With DFT (r2SCAN), we obtain for Mg2PdSi (R3m) a colour CIELAB (L*) of 71, a colour CIELAB (a*) of 4, a colour CIELAB (b*) of -5 and a colour CIELAB (C*) of 7.

Calculations on BaAu6In4 (P-6) with DFT (r2SCAN) yield a colour CIELAB (L*) of 85, a colour CIELAB (a*) of 2, a colour CIELAB (b*) of 3 and a colour CIELAB (C*) of 4.